Simulation summary

| Formula | Space group | Case | experiment | Method | Remark | Result |
|---|---|---|---|---|---|---|
| Mg3HfBe2B26 | C2 | - | - | r2SCAN+rVV10 | - | net magnetic moment μ 0.0 μ_B/atom |
| CsLi₂TlSiO₄ | Ima2 | - | - | DFT (PBEsol) | - | computed smallest direct gap 3.05 eV |
| Rb₂GeCl₄ | P2₁2₁2 | (0 1 0) surface | - | r2SCAN+rVV10 | - | IP 5.9 eV |
| Ba₁₇Hf₁₈N₃₆ | P4mm | - | - | r2SCAN meta-GGA | the magnetic order is undecided | net magnetic moment μ 0.0 μ_B/atom |
| HfMo | Pm3̄m | (2 1 0) surface | - | r2SCAN meta-GGA | - | workfunction 3.8 eV |
| TiTaNbMo₂Tc₂ | R3m | - | - | r2SCAN meta-GGA | - | volume 16 Å^3/atom |
| LaNd₂TaO₇ | Cmcm | - | - | HSE06 hybrid DFT | 4f levels left out | computed band-gap energy 5.1 eV |
| NiAs-type vanadium phosphide | - | - | - | r2SCAN+rVV10 | - | site magnetic moment (max.) 1.09 μB; saturation magnetisation μ_0M_s 0.00 T; unsigned degree of spin polarisation at EF 0.00 %; E(lowest non-FM order) − E(FM) -47 meV per magnetic atom |
| Sr₅In₃ | I4/mcm | (0 0 1) surface | - | RPBE | on the In side of (001), N next to Sr, H to In and Sr | DFT-RPBE NH₃ dissociation barrier starting from the gas-phase molecule 0.40 eV; RPBE energy barrier for NH₃ dissociation from the molecularly adsorbed state 0.91 eV; NH₃ dissociation TS energy (RPBE) 0.4 eV; DFT-RPBE energy of side-by-side NH₃ dissociation products -0.69 eV |
| Hf2Bi2N | R-3m | - | - | vdW-DF-cx | - | volume 21 Å^3/atom |
| TiNiAl | Imma | (103) surface | - | r2SCAN meta-GGA | - | workfunction 4.3 eV |
| thortveitite-type yttrium disilicate | - | - | - | HSE06 with spin-orbit coupling where it matters, at 300 K | - | electron density-of-states effective mass (HSE06) 0.54 m_0 |
| K2FeGeSi2O9 | P-1 | - | - | r2SCAN+U | - | shear modulus of elasticity 48 GPa; E-modulus 122 GPa |
| HfGe | Cmcm | (1 0 1) surface | - | r2SCAN+rVV10 | - | specific surface energy 1.4 J/m2 |
| SrLaNiCuGe₂N₂ | Pmm2 | - | - | DFT (PBEsol) | - | compression modulus 114 GPa |
| CuCrO₄ (copper(II) chromate) | P2₁/m | (1 2 0) surface | - | r2SCAN+U+rVV10 | - | specific surface energy 0.6 J/m2 |
| GeSe₂ (germanium diselenide) | P2₁/c | - | - | r2SCAN+rVV10 | - | volume 28 Å^3/atom |
| CrB-type scandium monosilicide | - | (0 1 0) surface | - | r2SCAN meta-GGA | on (010), next to Sc | EFS(H₂ dissociation, adjacent fragments, r²SCAN) -0.21 eV |
| Tl₂GeO₃ | Pnma | - | - | HISS | - | computed HISS band gap 3.70 eV; computed excess of the smallest direct bandgap over the fundamental bandgap at the HISS level 0.12 eV |
| CuAlSi₂P₄ | I4̄ | - | - | r2SCAN meta-GGA | - | volume 18 Å^3/atom |
| Hf₂VCrC₃ | Cm | - | - | r2SCAN meta-GGA | - | ΔEf -0.7 eV/atom |
| CoNiBeSi | F4̄3m | - | - | BEEF-vdW | - | volume 10 Å^3/atom |
| NaMnSi₂O₆ | C2/c | - | - | r2SCAN meta-GGA | - | site magnetic moment (max.) 3.27 μB; saturation magnetisation μ_0M_s 0.44 T; E(lowest non-FM order) − E(FM) 1 meV per magnetic atom |
| Si3SeS5 | C2/m | - | - | r2SCAN+rVV10 | - | volume 25 Å^3/atom |
| Sc3RuBr4 | I41/a | - | - | r2SCAN+rVV10 | - | site magnetic moment (max.) 0.11 μB; saturation magnetisation μ_0M_s 0.03 T; unsigned degree of spin polarisation at EF 68 %; E(lowest non-FM order) − E(FM) 5 meV per magnetic atom |
| Ba7I2F12 | I4/mmm | - | - | r2SCAN meta-GGA | - | ρ_calc 4.98 g/cm3; E_hull (compound itself excluded from the hull) 7 meV per atom; cohesive energy Ec 5.20 eV/atom |
| MgVS₂ | R3̄m | - | - | r2SCAN+rVV10 | - | ΔEf -1.5 eV/atom |
| La₃Mg₃Ni₂Cu | P6̄2m | - | - | r2SCAN meta-GGA | - | ρ_calc 5.46 g/cm3; cohesive energy Ec 3.56 eV/atom; DOS at EF 0.702 per eV per atom |
| NbFeSn | F4̄3m | - | - | r2SCAN meta-GGA | - | site magnetic moment (max.) 1.79 μB; saturation magnetisation μ_0M_s 0.21 T; unsigned degree of spin polarisation at EF 100 %; E(lowest non-FM order) − E(FM) 13 meV per magnetic atom |
| clinopyroxene magnesium metagermanate | C2/c | - | bulk modulus 131 GPa (high-clinoenstatite, elastic wave velocity) | r2SCAN meta-GGA | - | compression modulus 127 GPa |
| IrPt3Si2 | P-4m2 | (113) surface | - | DFT (PBEsol) | - | specific surface energy 2.1 J/m2 |
| HfV₂N₃ | Immm | - | - | r2SCAN meta-GGA | - | shear modulus of elasticity 167 GPa; E-modulus 411 GPa |